First-principles data

- p(2×1)-O/W(110) (0.5 ML, threefold hollow), surface W atom (bonded to H, O and 10 W; 1.2 Å below the adsorbate-free surface's top heavy atom; one of 2 alike) beside the adsorbed product of the step H2 → H* + H* (H2 dissociates at a bond to H), adsorbed at a surface density of 0.88 × 10¹⁴ per cm²: r2SCAN on r2SCAN+rVV10 geometries (remark: the product may have lower forms) Bader charge of W (ground state) 0.55 e, Bader charge of W (with the core hole, counting its charge) -0.01 e